formula  space group  system  theory  calculated band gap [eV]
monoclinic WSTe  Pm, #6  [010] axis strained uniaxially by -2%  DFT-LDA  0.0
Pb2B2O5  P-1  -  HSE06@PBE  3.9